| Compound | Symmetry | Functional | Calculated density [g/cm^3] | Cohesive energy (E_coh) [eV/atom] |
|---|---|---|---|---|
| CsReF8 | P4/nmm | r²SCAN | 4.94 | 4.02 |